Computed values

Task: estimate the vdW-DF-cx result for Ag$_{3}$SCl$_{2}$ (space group Immm, #71).
Answer: enthalpy of formation -0.40 eV atom⁻¹

Task: estimate the RPA@PBEsol result for ScTiFe$_{2}$C (scandium titanium iron carbide) (space group P4/mmm, #123) (remark: doubtful: it includes the strain energy of another functional's geometry).
Answer: enthalpy of formation -0.08 eV atom⁻¹

Task: estimate the SevenNet-l3i5 (machine-learned potential) result for the Ag-Pt compound AgPt$_{7}$ (space group R-3m, #166).
Answer: enthalpy of formation -0.01 eV atom⁻¹

Task: estimate the DFT (PBEsol) result for the Ag-Cu compound Ag$_{3}$Cu$_{5}$ (space group Cm, #8).
Answer: enthalpy of formation 0.11 eV atom⁻¹

Q: What does DFT (r2SCAN) give for CdGaAlSe$_{2}$TeS (space group P1, #1) (remark: doubtful: it includes the strain energy of another functional's geometry)?
A: The enthalpy of formation is -0.79 eV atom⁻¹.

Q: What does DFT (PBEsol) give for ZnAl$_{2}$SnO$_{6}$ (zinc aluminum tin oxide) (space group R3, #146)?
A: The enthalpy of formation is -2.35 eV atom⁻¹.

Q: What does BLYP give for the Ti-Ta-Fe-Ni compound TiTaFeNi (space group F-43m, #216) (remark: doubtful: it includes the strain energy of another functional's geometry)?
A: The enthalpy of formation is -0.22 eV atom⁻¹.

Task: estimate the DFT (PBEsol) result for K$_{3}$NaAu$_{2}$Sb$_{2}$ (potassium sodium gold antimonide) (space group Pm, #6).
Answer: enthalpy of formation -0.45 eV atom⁻¹